Calculated properties

With rev-vdW-DF2 on r²SCAN+rVV10 geometries, we obtain for one V atom on free-standing monolayer h-BN with a 21.8° tilt boundary of pentagons and heptagons, with N-N bonds (remark: the same calculation in r2SCAN+rVV10 missed its lab check) a binding energy (at its deepest site, against the free atom, positive if bound) of 3.01 eV, an energy relative to the free atom (at the transition state for passing through) of -0.11 eV, an energy relative to an adatom on the pristine sheet (at its deepest site) of -2.24 eV and an energy relative to an adatom on the pristine sheet (at the transition state for passing through) of 0.66 eV.
Calculations on the defect pair formed by two off-centre O-on-Ni substitutionals in NiSi (nickel silicide) (space group Pnma) (MnP type structure, 96-site supercell, 2.50 Å apart, on lattice sites 2.65 Å apart, sharing no host neighbours, each O beside 3 Si) with RPBE on rescaled r²SCAN geometries (remark: not checked against measurements; may include binding to the vacancy beside O) yield a binding energy (positive if they attract) of 1.472 eV.
With DFT-r2SCAN, we obtain for a pair of substitutional Ru and Cl atoms on the Mo sublattice of Mo (space group Im-3m) (108-site supercell, 3.25 Å apart, on lattice sites 3.15 Å apart, sharing 2 host neighbours) (remark: this method missed its lab check on indium's pairs in Cu and Ag) a binding energy (positive if they attract) of 0.301 eV.
With PBEsol on rescaled r²SCAN geometries, we obtain for interstitial O paired with Mn substituting for Cu in Cu (space group Fm-3m) (108-site supercell, 1.85 Å apart, sharing 3 host neighbours, O beside 3 Cu) (remark: not checked against measurements) a binding energy (positive if they attract) of 0.195 eV.
With RPBE on rescaled r²SCAN geometries, we obtain for interstitial C paired with Cu substituting for Ru in Ru (space group P63/mmc) (96-site supercell, 4.48 Å apart, sharing 1 host neighbour, C beside 6 Ru) (remark: not checked against measurements) a binding energy (positive if they attract) of 0.043 eV.
With PBEsol on rescaled r²SCAN geometries, we obtain for the C_i-O_i defect pair in Rh (space group Fm-3m) (108-site supercell, 3.33 Å apart, sharing 1 host neighbour, C beside 6 Rh, O beside 4 Rh) (remark: not checked against measurements; may not be converged with the cell's size) a binding energy (positive if they attract) of -0.174 eV.
With RPBE on rescaled r²SCAN geometries, we obtain for the Cu_Al–S_Al pair (with S off-center) in Al (space group Fm-3m) (108-site supercell, 5.08 Å apart, on lattice sites 4.88 Å apart, sharing no host neighbours, S beside 3 Al) (remark: the same calculation in r2SCAN missed its lab check on indium's pairs in Cu and Ag; may include binding to the vacancy beside S; may not be converged with the k-mesh) a binding energy (positive if they attract) of 0.022 eV.
With r²SCAN+rVV10, we obtain for single indium atom on free-standing monolayer 1H-MoS2 with O in place of both S atoms of one column (remark: this method missed its lab check) a binding energy (at its deepest site, against the free atom, positive if bound) of 1.85 eV, an energy relative to the free atom (at the transition state for passing through) of 4.77 eV, an energy relative to bulk In (at its deepest site) of 0.79 eV, an energy relative to bulk In (at the transition state for passing through) of 7.41 eV, an energy relative to an adatom on the pristine sheet (at its deepest site) of -0.45 eV and an energy relative to an adatom on the pristine sheet (at the transition state for passing through) of 6.17 eV.
With RPBE on rescaled r²SCAN geometries, we obtain for the C_i-O_i defect pair in Ru-Al compound RuAl (space group Pm-3m) (CsCl type structure, 108-site supercell, 3.07 Å apart, sharing no host neighbours, C beside 2 Al and 4 Ru, O beside 2 Al and 2 Ru) (remark: not checked against measurements) a binding energy (positive if they attract) of -0.249 eV.
Calculations on one Sr atom on suspended single-layer 1H-WS2 with a vacancy cluster of one W plus three nearest-neighbour S atoms, cut from the top face with rev-vdW-DF2 on r²SCAN+rVV10 geometries (remark: the same calculation in r2SCAN+rVV10 missed its lab check) yield a binding energy (at its deepest site, against the free atom, positive if bound) of 3.71 eV, an energy relative to the free atom (at the transition state for passing through) of -1.73 eV, an energy relative to an adatom on the pristine sheet (at its deepest site) of -2.85 eV and an energy relative to an adatom on the pristine sheet (at the transition state for passing through) of -0.87 eV.
With rev-vdW-DF2 on r²SCAN+rVV10 geometries, we obtain for one Ga atom on suspended single-layer 1H-WSe2 with a vacancy cluster of one W plus three nearest-neighbour Se atoms, cut from the top face (remark: the same calculation in r2SCAN+rVV10 missed its lab check) a binding energy (at its deepest site, against the free atom, positive if bound) of 2.81 eV, an energy relative to the free atom (at the transition state for passing through) of -2.04 eV, an energy relative to an adatom on the pristine sheet (at its deepest site) of -1.85 eV and an energy relative to an adatom on the pristine sheet (at the transition state for passing through) of -1.08 eV.
Calculations on one S atom on free-standing monolayer 1H-MoS2 with O in place of one S of the upper face with HSE06-D3(BJ) on r²SCAN+rVV10 geometries (remark: barely checked against measurements; a lower state that displaces an atom of the sheet isn't counted) yield a binding energy (at its deepest site, against the free atom, positive if bound) of 2.06 eV and an energy relative to an adatom on the pristine sheet (at its deepest site) of 0.02 eV.
With PBEsol on rescaled r²SCAN geometries, we obtain for interstitial O paired with Cu substituting for Co in Co (space group Fm-3m) (108-site supercell) (remark: not checked against measurements) a binding energy (of the most stable configuration found, positive if they attract) of 0.066 eV.
Calculations on one P atom on a suspended h-BN monolayer with a N-centred tetravacancy (the N and its three nearest neighbours removed) with RPBE-D3(0) on r²SCAN+rVV10 geometries (remark: barely checked against measurements) yield a binding energy (at its deepest site, against the free atom, positive if bound) of 6.81 eV.
Calculations on one O atom on unsupported pristine monolayer WSe2 in the 1H phase with HSE06-D3(BJ) on r²SCAN+rVV10 geometries (remark: barely checked against measurements; a lower site may be missing) yield a binding energy (at its deepest site, against the free atom, positive if bound) of 2.68 eV and an energy relative to ½ O2 (at its deepest site) of 0.00 eV.
With rev-vdW-DF2 on r²SCAN+rVV10 geometries, we obtain for single Zn atom on free-standing monolayer 1H-WSe2 with a V_WSe6 vacancy complex (one W and its six Se neighbours missing) (remark: the same calculation in r2SCAN+rVV10 missed its lab check; the empty opening is metastable) a binding energy (at its deepest site, against the free atom, positive if bound) of 2.89 eV and an energy relative to an adatom on the pristine sheet (at its deepest site) of -2.75 eV.
With HSE06-D3(BJ) on r²SCAN+rVV10 geometries, we obtain for one Se atom on free-standing monolayer h-BN with a 21.8° tilt boundary of pentagons and heptagons, with B-B bonds (the relaxed defect's two sides differ, and one is called the upper) (remark: barely checked against measurements) a binding energy (at its deepest site, against the free atom, positive if bound) of 2.45 eV and an energy relative to an adatom on the pristine sheet (at its deepest site) of -1.97 eV.
With PBEsol on rescaled r²SCAN geometries, we obtain for interstitial O paired with Al substituting for W in W (space group Im-3m) (108-site supercell, 1.76 Å apart, sharing no host neighbours, O beside 5 W) (remark: not checked against measurements; the interaction reaches far, so further shells and periodic images may matter) a binding energy (positive if they attract) of 1.308 eV.